DFT results

Task: estimate the LAK ΔSCF on r2SCAN geometries result for an O atom (neighbours Zn at 1.97 Å (which has 4 O), Zn at 1.99 Å (4 O), Zn at 2.09 Å (4 O), In at 2.16 Å (5 O)) in amorphous InZnO_x (In/Zn = 1/2) (defect-free, melt-quenched sample 4) (remark: not checked against measurements; a learned potential made the glass).
Answer: core-level O 1s binding-energy shift (relative to its element's mean in the defect-free film) 0.15 eV

Task: estimate the LAK ΔSCF on r2SCAN geometries result for an O atom (bonded to 3 Hf at 2.02 to 2.26 Å; 2.4 Å from the defect's centre; 4.5 Å into the monoclinic HfO2(010) from the electrode's outer plane) at an O vacancy (4.4 Å into the monoclinic HfO2(010) from the electrode's outer plane) in a stack of TiN(001)/HfO$_{2}$(010)/TiN(001) heterostructure with HfO$_{2}$ in the monoclinic phase (remark: atoms' shifts narrowly missed their lab check; one small model of the interface; the stack has a lower, rebuilt form).
Answer: core-level O 1s binding-energy shift (relative to the same atom without the defect) 0.26 eV

Q: What does r2SCAN ΔSCF on r2SCAN+rVV10 geometries give for an O atom (in C6H19N3OTa; bonded to H and Ta, and to 2 La of the surface; donating an H bond to O) of the adsorbed product of the step O-Ta(NMe2)4* + H2O → O-Ta(NMe2)3(OH)* + HNMe2 (earlier: Ta(NMe2)5 binds at O-H and loses NMe2 as HNMe2) on hydroxylated (0001) slab of hexagonal La$_{2}$O$_{3}$ (OH coverage: 10.0 nm⁻²) (areal coverage of 0.83 per square nanometer) (remark: not checked against measurements; one of several forms of this termination; the surface is metastable, as it has a lower form; the product may have lower forms; a little less sure, as it converged slowly)?
A: The core-level O 1s binding-energy shift (relative to O bonded to 2 H in gaseous H2O) is -5.23 eV and the final-state (screening) part of the O 1s shift (relative to O bonded to 2 H in gaseous H2O) is -3.60 eV.

Task: estimate the RPBE ΔSCF on r2SCAN+rVV10 geometries result for an O atom (in CO; bonded to C) of the adsorbed product of the step Ni(CO)4 → Ni(CO)3* + CO* on pristine Rh(111) (areal coverage of 1.01 per square nanometer) (remark: not checked against measurements; the product may have lower forms).
Answer: core-level O 1s binding-energy shift (relative to O bonded to C in gaseous Ni(CO)4, after adding the adsorbate-free surface's work function) -4.77 eV

Task: estimate the PBEsol ΔSCF on r2SCAN+rVV10 geometries result for an O atom (bonded to Si of the surface; accepting 2 H bonds from N) of reacted O2 (split into O (on Si) and H2NO (with NH2 from the slab, with no bond to the surface)) on β-Si$_{3}$N$_{4}$(10-10) surface with 4.5 NH$_{2}$ and 4.5 NH groups per nm² (areal coverage of 0.76 per square nanometer) (remark: not checked against measurements; other products may be lower; less sure, as electrons probably drifted into a level that the hole pulls down).
Answer: core-level O 1s binding-energy shift (relative to O bonded to 2 H in gaseous H2O) -6.13 eV

Task: estimate the HSE06 ΔSCF on r2SCAN geometries result for an O atom (neighbours Ga at 1.88 Å (which has 4 O), In at 2.22 Å (5 O), In at 2.26 Å (5 O); 3.93 Å from the defect) at an O vacancy holding one H (charge +1; as H on metal; the missing O was bonded to 4 In; nearest metals In at 2.0 Å, In at 2.3 Å, In at 2.4 Å, In at 2.5 Å and In at 3.3 Å) in amorphous InGaO_x (In/Ga = 2/1) (remark: not checked against measurements; a learned potential made the glass; includes a lasting rearrangement of the glass; without the cell's charged background, about 0.2 eV higher per unit of positive charge).
Answer: core-level O 1s binding-energy shift (relative to its element's mean in the defect-free film) -0.33 eV

Q: What does r2SCAN ΔSCF on HSE06 geometries give for an added O atom (bonded to 1 H at 0.96 Å and 1 Si at 1.63 Å with an angle of 123°; 0.9 Å into the amorphous SiO2 from the Si/SiO2 interface at the channel's lower face) at a Si dangling bond (backed by two Si and one O) with added OH (charge 0; 0.7 Å into the amorphous SiO2 from the Si/SiO2 interface at the channel's lower face) in a stack of HfO$_{2}$/SiO$_{2}$/Si(001) stack with La doping in the dielectric (remark: atoms' shifts narrowly missed their lab check; one small model of the interface)?
A: The core-level O 1s binding-energy shift (relative to the mean line inside the amorphous SiO2 on the channel's upper face without the defect) is -0.53 eV.

Task: estimate the PBEsol ΔSCF on HSE06 geometries result for an O atom (bonded to 1 H at 0.97 Å and 2 Al at 1.83 to 1.90 Å; bonded to the added H; 1.7 Å into the amorphous Al2O3 from the interface) at W on In's site with added H (charge +4; at the interface) in a stack of In$_{2}$O$_{3}$(001) (bixbyite, Ia-3) with an amorphous Al$_{2}$O$_{3}$ overlayer (remark: atoms' shifts narrowly missed their lab check; one small model of the interface; includes a wider rearrangement of the stack).
Answer: core-level O 1s binding-energy shift (relative to the same atom without the defect) 3.00 eV, initial-state part of the O 1s shift (relative to the same atom without the defect) 2.49 eV and final-state (screening) part of the O 1s shift (relative to the same atom without the defect) 0.51 eV

Q: What does r2SCAN ΔSCF give for an O atom (neighbours Ga at 1.87 Å (which has 4 O), In at 2.10 Å (5 O), In at 2.21 Å (6 O); 2.52 Å from the defect) at an O vacancy with one H 2.8 Å away (charge -1; as H on metal; the missing O was bonded to 2 In, 1 Ga and 1 Zn; the metals nearest to the vacant site are In at 1.5 Å, In at 2.1 Å, Zn at 2.2 Å, Ga at 2.2 Å and Ga at 3.4 Å) in a-InGaZnO (In:Ga:Zn = 3:1:2) (remark: not checked against measurements; a learned potential made the glass; metals trap two of the electrons, and in HSE06 such forms are almost never as stable as charge +1; without the cell's charged background, about 0.2 eV higher per unit of positive charge)?
A: The core-level O 1s binding-energy shift (relative to its element's mean in the defect-free film) is 0.49 eV.

Q: What does r2SCAN ΔSCF give for a substitutional tin impurity at the hafnium site complexed with a substitutional zirconium impurity at the hafnium site in m-hafnia (charge 0, atom: O with 1 Sn at 2.05 Å, 1 Zr at 2.07 Å and 1 Hf at 2.13 Å, 2.0 Å from the defect) (remark: such values missed their lab check)?
A: The core-level O 1s binding-energy shift (relative to the same site in the perfect crystal) is 0.03 eV, the core-level O 1s binding-energy shift (relative to the mean over O's sites in the perfect crystal) is -0.21 eV, the initial-state part of the O 1s shift (relative to the same site in the perfect crystal) is 0.14 eV and the final-state (screening) part of the O 1s shift (relative to the same site in the perfect crystal) is -0.11 eV.

Task: estimate the LAK ΔSCF on r2SCAN geometries result for an O atom (neighbours Ga at 1.91 Å (which has 5 O), Zn at 2.12 Å (4 O), In at 2.12 Å (5 O), In at 2.37 Å (6 O); 2.41 Å from the defect) at an O vacancy (charge +2; the missing O was bonded to 2 Ga and 1 Zn; nearest metals Ga at 1.9 Å, Zn at 2.1 Å, Ga at 2.6 Å, Ga at 3.4 Å and Ga at 3.4 Å) in amorphous In-Ga-Zn oxide (In:Ga:Zn = 1:4:1) (remark: not checked against measurements; a learned potential made the glass; includes a lasting rearrangement of the glass; without the cell's charged background, about 0.2 eV higher per unit of positive charge).
Answer: core-level O 1s binding-energy shift (relative to its element's mean in the defect-free film) -0.11 eV

Task: estimate the PBEsol ΔSCF on r2SCAN geometries result for an O atom (bonded to 2 Al at 1.81 to 1.84 Å and 1 Mo at 2.16 Å; 2.7 Å from the defect's centre; 1.9 Å into the amorphous Al2O3 from the electrode's outer plane) at interstitial O (1.1 Å outside the electrode's outer plane) in a stack of sandwich of non-crystalline Al$_{2}$O$_{3}$ between molybdenum (110) slabs enriched in oxygen by 6.2 atoms per nm² (remark: atoms' shifts narrowly missed their lab check; one small model of the interface; the stack has a lower, rebuilt form; the shift's zero is unsure by a few tenths of an eV).
Answer: core-level O 1s binding-energy shift (relative to the mean line 3 to 5.5 Å from the metal in the amorphous Al2O3 without the defect) -1.33 eV, initial-state part of the O 1s shift (relative to the mean line 3 to 5.5 Å from the metal in the amorphous Al2O3 without the defect) -0.22 eV and final-state (screening) part of the O 1s shift (relative to the mean line 3 to 5.5 Å from the metal in the amorphous Al2O3 without the defect) -1.11 eV